Calculated properties

Task: estimate the r2SCAN meta-GGA result for a pair of substitutional silicon (replacing copper) and interstitial boron atoms in copper (space group Fm-3m) (108-atom host supercell) (remark: not checked against measurements; the lone B has another site of nearly the same energy; may not be converged with the k-mesh).
Answer: binding energy (most stable structure identified, positive for attraction and negative for repulsion) 0.017 eV

Q: What does HSE06+rVV10 on r²SCAN+rVV10 geometries give for individual Cu atom on free-standing graphene with a pore-6 defect (six atoms of one ring removed) and 6 O substitutionals on the rim sites (remark: the same calculation in r2SCAN+rVV10 missed its lab check)?
A: The E_bind at the most favourable binding site, free-atom reference, positive when bound is 0.25 eV, the transition-state energy relative to the isolated atom, for passage through the sheet is 0.00 eV, the lowest-energy-site energy with respect to an adatom on the pristine monolayer is 0.00 eV and the transition-state energy for passing through the sheet, relative to an adatom on the pristine sheet is 0.25 eV.

Q: What does PBEsol on rescaled r²SCAN geometries give for the Ru–Ru solute pair (both atoms on Al lattice sites) in aluminum (space group Fm-3m) (108-site supercell, pair separation 3.12 Å, lattice-site separation 2.82 Å, 4 common host neighbors) (remark: the same calculation in r2SCAN missed its lab check on indium's pairs in Cu and Ag; takes r2SCAN's k-mesh correction, which is too large for this functional; the interaction reaches far, so further shells and periodic images may matter; may not be converged with the k-mesh)?
A: The binding energy of the complex (positive if association is favoured) is 0.199 eV.

Task: estimate the rev-vdW-DF2 on r²SCAN+rVV10 geometries result for single Mn atom on freestanding pristine monolayer WS2 in the 1H phase (remark: the same calculation in r2SCAN+rVV10 missed its lab check).
Answer: E_bind at the most favourable binding site, free-atom reference, positive when bound 0.44 eV and transition-state energy relative to the isolated atom, for passage through the sheet 1.49 eV

Task: estimate the r²SCAN+rVV10 result for one Fe atom on free-standing monolayer 1H-MoS2 with one Mo vacancy (remark: this method missed its lab check).
Answer: E_bind at the most favourable binding site, free-atom reference, positive when bound 8.89 eV, energy relative to bulk Fe at its deepest site -4.01 eV and lowest-energy-site energy with respect to an adatom on the pristine monolayer -6.82 eV

Task: estimate the rev-vdW-DF2 on r²SCAN+rVV10 geometries result for one Sn atom on free-standing monolayer h-BN with a four-atom hole (one N and its three neighbours) (remark: the same calculation in r2SCAN+rVV10 missed its lab check).
Answer: E_bind at the most favourable binding site, free-atom reference, positive when bound 5.96 eV and lowest-energy-site energy with respect to an adatom on the pristine monolayer -5.44 eV

Q: What does HSE06+rVV10 on r²SCAN+rVV10 geometries give for single Cs atom on freestanding monolayer 1H-MoS2 with one Mo and its six coordinating S atoms removed (remark: the same calculation in r2SCAN+rVV10 missed its lab check; the empty opening is metastable)?
A: The E_bind at the most favourable binding site, free-atom reference, positive when bound is 3.76 eV, the transition-state energy relative to the isolated atom, for passage through the sheet is -1.98 eV, the lowest-energy-site energy with respect to an adatom on the pristine monolayer is -1.59 eV and the transition-state energy for passing through the sheet, relative to an adatom on the pristine sheet is 0.20 eV.

Task: estimate the PBEsol on rescaled r²SCAN geometries result for a pair of substitutional aluminum (replacing rhodium) and interstitial oxygen atoms in rhodium (space group Fm-3m) (108-atom host supercell) (remark: not checked against measurements; the interaction reaches far, so further shells and periodic images may matter).
Answer: binding energy (most stable structure identified, positive for attraction and negative for repulsion) 0.858 eV

Q: What does RPBE on r²SCAN+rVV10 geometries give for one Ag atom on free-standing graphene with a six-atom hole (one ring) (remark: the same calculation in r2SCAN+rVV10 missed its lab check)?
A: The E_bind at the most favourable binding site, free-atom reference, positive when bound is 4.16 eV and the lowest-energy-site energy with respect to an adatom on the pristine monolayer is -4.41 eV.

Q: What does r²SCAN+rVV10 give for one Mg atom on free-standing monolayer h-BN with a six-atom hole (one ring) whose 6 rim atoms each carry one H (remark: this method missed its lab check)?
A: The E_bind at the most favourable binding site, free-atom reference, positive when bound is 0.16 eV, the transition-state energy relative to the isolated atom, for passage through the sheet is 1.74 eV, the energy relative to bulk Mg at its deepest site is 1.65 eV, the energy relative to bulk Mg at the transition state for passing through is 3.55 eV, the lowest-energy-site energy with respect to an adatom on the pristine monolayer is -0.02 eV and the transition-state energy for passing through the sheet, relative to an adatom on the pristine sheet is 1.88 eV.

Task: estimate the HSE06+rVV10 on r²SCAN+rVV10 geometries result for single In atom on freestanding 1H-MoTe2 monolayer with an Te divacancy formed by removing the top and bottom Te atoms of one column (remark: the same calculation in r2SCAN+rVV10 missed its lab check).
Answer: E_bind at the most favourable binding site, free-atom reference, positive when bound 3.53 eV and lowest-energy-site energy with respect to an adatom on the pristine monolayer -2.08 eV

Task: estimate the HSE06+rVV10 on r²SCAN+rVV10 geometries result for one Bi atom on free-standing graphene with a divacancy whose 4 rim atoms are alternately substituted by N and O (remark: the same calculation in r2SCAN+rVV10 missed its lab check; may not be converged).
Answer: E_bind at the most favourable binding site, free-atom reference, positive when bound 0.38 eV and lowest-energy-site energy with respect to an adatom on the pristine monolayer -0.18 eV

Q: What does RPBE-D3(0) on r²SCAN+rVV10 geometries give for one F atom on free-standing monolayer h-BN with a four-atom hole (one N and its three neighbours) whose 6 rim atoms are replaced by O (remark: barely checked against measurements)?
A: The BE at the most stable site (vs. gas-phase atom, positive if bound) is 1.91 eV, the energy relative to ½ F2 (at its deepest site) is -0.93 eV and the energy relative to an adatom on the pristine sheet (at its deepest site) is -0.11 eV.

Q: What does rev-vdW-DF2 on r²SCAN+rVV10 geometries give for single Pd atom on freestanding 1H-MoS2 monolayer with two adjacent S column vacancies (four S atoms missing) (remark: the same calculation in r2SCAN+rVV10 missed its lab check)?
A: The E_bind at the most favourable binding site, free-atom reference, positive when bound is 4.05 eV, the transition-state energy relative to the isolated atom, for passage through the sheet is -1.53 eV, the lowest-energy-site energy with respect to an adatom on the pristine monolayer is -1.70 eV and the transition-state energy for passing through the sheet, relative to an adatom on the pristine sheet is 0.81 eV.

Task: estimate the r²SCAN+rVV10 result for one Al atom on free-standing graphene with a V_1 defect (single C vacancy) (remark: this method missed its lab check).
Answer: E_bind at the most favourable binding site, free-atom reference, positive when bound 5.59 eV, transition-state energy relative to the isolated atom, for passage through the sheet -4.21 eV, energy relative to bulk Al at its deepest site -1.86 eV, energy relative to bulk Al at the transition state for passing through -0.47 eV, lowest-energy-site energy with respect to an adatom on the pristine monolayer -4.52 eV and transition-state energy for passing through the sheet, relative to an adatom on the pristine sheet -3.13 eV

Q: What does rev-vdW-DF2 on r²SCAN+rVV10 geometries give for Na adatom on a free-standing 1T-SnS2 monolayer with a nearest-neighbour S divacancy across the layer, one vacancy in the top and one in the bottom face (remark: the same calculation in r2SCAN+rVV10 missed its lab check; a site away from the opening is lower)?
A: The E_bind at the most favourable binding site, free-atom reference, positive when bound is 2.13 eV and the lowest-energy-site energy with respect to an adatom on the pristine monolayer is 0.16 eV.

Q: What does RPBE on rescaled r²SCAN geometries give for a pair of carbon and nitrogen interstitials in iridium (space group Fm-3m) (108-site cell, pair separation 4.19 Å, no common host neighbours, C with 6 and N with 4 Ir neighbours) (remark: not checked against measurements; may not be converged with the cell's size)?
A: The binding energy of the complex (positive if association is favoured) is 0.047 eV.

Q: What does rev-vdW-DF2 on r²SCAN+rVV10 geometries give for In single atom + V_Se(top) in free-standing 1H-WSe2 monolayer (remark: the same calculation in r2SCAN+rVV10 missed its lab check)?
A: The E_bind at the most favourable binding site, free-atom reference, positive when bound is 2.13 eV, the transition-state energy relative to the isolated atom, for passage through the sheet is 3.96 eV, the lowest-energy-site energy with respect to an adatom on the pristine monolayer is -1.41 eV and the transition-state energy for passing through the sheet, relative to an adatom on the pristine sheet is 4.67 eV.

Task: estimate the r²SCAN+rVV10 result for Pd adatom on a free-standing 1T-TiS2 monolayer with a nearest-neighbour S divacancy across the layer, one vacancy in the top and one in the bottom face (remark: this method missed its lab check; includes a lasting relaxation of the sheet; the empty opening is metastable).
Answer: E_bind at the most favourable binding site, free-atom reference, positive when bound 4.05 eV, transition-state energy relative to the isolated atom, for passage through the sheet -3.47 eV, energy relative to bulk Pd at its deepest site 0.39 eV, energy relative to bulk Pd at the transition state for passing through 0.97 eV, lowest-energy-site energy with respect to an adatom on the pristine monolayer -0.36 eV and transition-state energy for passing through the sheet, relative to an adatom on the pristine sheet 0.22 eV

Task: estimate the r²SCAN+rVV10 on rev-vdW-DF2 geometries result for single Bi atom on freestanding 1H-NbS2 monolayer with an S divacancy formed by removing the top and bottom S atoms of one column (remark: this method missed its lab check; noisy, as this method makes the sheet falsely magnetic).
Answer: E_bind at the most favourable binding site, free-atom reference, positive when bound 2.99 eV, transition-state energy relative to the isolated atom, for passage through the sheet -1.00 eV, lowest-energy-site energy with respect to an adatom on the pristine monolayer -0.90 eV and transition-state energy for passing through the sheet, relative to an adatom on the pristine sheet 1.08 eV

Task: estimate the RPBE on rev-vdW-DF2 geometries result for Sb single atom + V_S(top) in free-standing 1H-TaS2 monolayer (remark: the same calculation in r2SCAN+rVV10 missed its lab check).
Answer: E_bind at the most favourable binding site, free-atom reference, positive when bound 2.02 eV, transition-state energy relative to the isolated atom, for passage through the sheet 2.11 eV, lowest-energy-site energy with respect to an adatom on the pristine monolayer -0.45 eV and transition-state energy for passing through the sheet, relative to an adatom on the pristine sheet 3.68 eV

Task: estimate the RPBE on r²SCAN+rVV10 geometries result for single Ta atom on freestanding monolayer 1H-WSe2 with one W and its six coordinating Se atoms removed (remark: the same calculation in r2SCAN+rVV10 missed its lab check; the empty opening is metastable).
Answer: E_bind at the most favourable binding site, free-atom reference, positive when bound 9.06 eV and lowest-energy-site energy with respect to an adatom on the pristine monolayer -7.87 eV